Simulation summary

Formula, Symmetry, Functional, Result
Co5(TeO3)4Br2, C2/c, r²SCAN+U+rVV10, Br-site Vzz -11.2 ×10²¹ V/m²; Br quadrupolar asymmetry parameter ηQ 0.71; absolute value of eQV_zz/h at the bromine nucleus 83.6 MHz; highest nuclear quadrupole resonance frequency of bromine 45.2 MHz
Ba4Ge2Bi5, P2/m, r²SCAN+rVV10, Ge-site Vzz -10.8 ×10²¹ V/m²; Ge quadrupolar asymmetry parameter ηQ 0.47; absolute value of eQV_zz/h at the germanium nucleus 51.0 MHz; highest nuclear quadrupole resonance frequency of germanium 8.34 MHz
TaNiAs2, P-3m1, DFT (r2SCAN), Ta-site Vzz -13.8 ×10²¹ V/m²; Ta quadrupolar asymmetry parameter ηQ 0.00; absolute value of eQV_zz/h at the tantalum nucleus 1056 MHz; highest nuclear quadrupole resonance frequency of tantalum 226 MHz; Ni-site Vzz -0.15 ×10²¹ V/m²; Ni quadrupolar asymmetry parameter ηQ 0.00
Y2SnBi, Cmcm, r²SCAN+rVV10, Sn-site Vzz -16.3 ×10²¹ V/m²; Sn quadrupolar asymmetry parameter ηQ 0.53; Bi-site Vzz -6.22 ×10²¹ V/m²; Bi quadrupolar asymmetry parameter ηQ 0.31; absolute value of eQV_zz/h at the bismuth nucleus 63.5 MHz; highest nuclear quadrupole resonance frequency of bismuth 10.5 MHz
MgHf2Zr, P4/mmm, DFT (r2SCAN), Mg-site Vzz -0.97 ×10²¹ V/m²; Mg quadrupolar asymmetry parameter ηQ 0.00; absolute value of eQV_zz/h at the magnesium nucleus 4.68 MHz; highest nuclear quadrupole resonance frequency of magnesium 1.40 MHz; Hf-site Vzz 7.36 ×10²¹ V/m²; Hf quadrupolar asymmetry parameter ηQ 0.00
RaRuTeO6, P312, DFT (r2SCAN), Te-site Vzz 4.98 ×10²¹ V/m²; Te quadrupolar asymmetry parameter ηQ 0.00; O-site Vzz 8.97 ×10²¹ V/m²; O quadrupolar asymmetry parameter ηQ 0.84; absolute value of eQV_zz/h at the oxygen nucleus 5.55 MHz; highest nuclear quadrupole resonance frequency of oxygen 1.51 MHz
GdBi3Cr4O12, Pm, r²SCAN+U, Gd-site Vzz -11.5 ×10²¹ V/m²; Gd quadrupolar asymmetry parameter ηQ 0.46; absolute value of eQV_zz/h at the gadolinium nucleus 352 MHz; highest nuclear quadrupole resonance frequency of gadolinium 182 MHz
Sc2GaSi, Amm2, DFT (r2SCAN), Ga-site Vzz -3.67 ×10²¹ V/m²; Ga quadrupolar asymmetry parameter ηQ 0.91; absolute value of eQV_zz/h at the gallium nucleus 15.2 MHz; highest nuclear quadrupole resonance frequency of gallium 8.57 MHz; Si-site Vzz -1.57 ×10²¹ V/m²; Si quadrupolar asymmetry parameter ηQ 0.35
Y6P2Se3S, C2/m, DFT (r2SCAN), P-site Vzz 0.26 ×10²¹ V/m²; P quadrupolar asymmetry parameter ηQ 0.62; S-site Vzz -0.37 ×10²¹ V/m²; S quadrupolar asymmetry parameter ηQ 0.02; absolute value of eQV_zz/h at the sulfur nucleus 0.623 MHz; highest nuclear quadrupole resonance frequency of sulfur 0.311 MHz
La3CTe, Pnma, r²SCAN+rVV10, C-site Vzz -0.78 ×10²¹ V/m²; C quadrupolar asymmetry parameter ηQ 0.56; Te-site Vzz -9.41 ×10²¹ V/m²; Te quadrupolar asymmetry parameter ηQ 0.62
K2H2Se, C2/c, DFT (r2SCAN), K-site Vzz 0.48 ×10²¹ V/m²; K quadrupolar asymmetry parameter ηQ 0.23; absolute value of eQV_zz/h at the potassium nucleus 0.704 MHz; highest nuclear quadrupole resonance frequency of potassium 0.355 MHz; H-site Vzz 3.06 ×10²¹ V/m²; H quadrupolar asymmetry parameter ηQ 0.00
C6H4CaN2O5, P21/c, r²SCAN+rVV10, Ca-site Vzz -1.52 ×10²¹ V/m²; Ca quadrupolar asymmetry parameter ηQ 0.94; absolute value of eQV_zz/h at the calcium nucleus 1.50 MHz; highest nuclear quadrupole resonance frequency of calcium 0.290 MHz
YMo6Se8, R-3, DFT (r2SCAN), Y-site Vzz -8.55 ×10²¹ V/m²; Y quadrupolar asymmetry parameter ηQ 0.00; Mo-site Vzz -3.19 ×10²¹ V/m²; Mo quadrupolar asymmetry parameter ηQ 0.98; absolute value of eQV_zz/h at the molybdenum nucleus 1.70 MHz; highest nuclear quadrupole resonance frequency of molybdenum 0.450 MHz
AlAsS4, P-42c, r²SCAN+rVV10, Al-site Vzz -1.24 ×10²¹ V/m²; Al quadrupolar asymmetry parameter ηQ 0.19; absolute value of eQV_zz/h at the aluminum nucleus 4.41 MHz; highest nuclear quadrupole resonance frequency of aluminum 1.31 MHz; As-site Vzz -0.58 ×10²¹ V/m²; As quadrupolar asymmetry parameter ηQ 0.63
ScHf2P, Cmcm, DFT (r2SCAN), Sc-site Vzz 2.71 ×10²¹ V/m²; Sc quadrupolar asymmetry parameter ηQ 0.84; absolute value of eQV_zz/h at the scandium nucleus 14.4 MHz; highest nuclear quadrupole resonance frequency of scandium 2.86 MHz; Hf-site Vzz -2.69 ×10²¹ V/m²; Hf quadrupolar asymmetry parameter ηQ 0.32
RbAg2TiF8, P-1, DFT (r2SCAN), Rb-site Vzz 7.57 ×10²¹ V/m²; Rb quadrupolar asymmetry parameter ηQ 0.81; absolute value of eQV_zz/h at the rubidium nucleus 24.4 MHz; highest nuclear quadrupole resonance frequency of rubidium 13.5 MHz; Ag-site Vzz 5.79 ×10²¹ V/m²; Ag quadrupolar asymmetry parameter ηQ 0.32
VSe2 (vanadium diselenide), Cmce, r²SCAN+rVV10, V-site Vzz -5.50 ×10²¹ V/m²; V quadrupolar asymmetry parameter ηQ 0.01; absolute value of eQV_zz/h at the vanadium nucleus 6.92 MHz; highest nuclear quadrupole resonance frequency of vanadium 1.48 MHz
ScZr3Zn8, P3m1, DFT (r2SCAN), Sc-site Vzz 0.30 ×10²¹ V/m²; Sc quadrupolar asymmetry parameter ηQ 0.00; absolute value of eQV_zz/h at the scandium nucleus 1.57 MHz; highest nuclear quadrupole resonance frequency of scandium 0.337 MHz
Pt4Cu, R-3m, DFT (r2SCAN), Cu-site Vzz -2.41 ×10²¹ V/m²; Cu quadrupolar asymmetry parameter ηQ 0.00; absolute value of eQV_zz/h at the copper nucleus 12.8 MHz; highest nuclear quadrupole resonance frequency of copper 6.42 MHz
Hf4Mo2C3As3, C2/c, DFT (r2SCAN), Mo-site Vzz -1.07 ×10²¹ V/m²; Mo quadrupolar asymmetry parameter ηQ 0.69; absolute value of eQV_zz/h at the molybdenum nucleus 0.571 MHz; highest nuclear quadrupole resonance frequency of molybdenum 0.159 MHz
Cs4CeAc3Se8, R-3m, r²SCAN+rVV10, Ac-site Vzz 12.1 ×10²¹ V/m²; Ac quadrupolar asymmetry parameter ηQ 0.23
NaCu3TiS4, P-43m, DFT (r2SCAN), S-site Vzz -5.24 ×10²¹ V/m²; S quadrupolar asymmetry parameter ηQ 0.00; absolute value of eQV_zz/h at the sulfur nucleus 8.80 MHz; highest nuclear quadrupole resonance frequency of sulfur 4.40 MHz
Rb4ScPa3Te8, R-3m, r²SCAN+rVV10, Sc-site Vzz -0.53 ×10²¹ V/m²; Sc quadrupolar asymmetry parameter ηQ 0.00; absolute value of eQV_zz/h at the scandium nucleus 2.83 MHz; highest nuclear quadrupole resonance frequency of scandium 0.607 MHz
Pt2Bi3Te, P-3m1, r²SCAN+rVV10, Bi-site Vzz 11.6 ×10²¹ V/m²; Bi quadrupolar asymmetry parameter ηQ 0.35; absolute value of eQV_zz/h at the bismuth nucleus 119 MHz; highest nuclear quadrupole resonance frequency of bismuth 19.6 MHz; Te-site Vzz -10.7 ×10²¹ V/m²; Te quadrupolar asymmetry parameter ηQ 0.00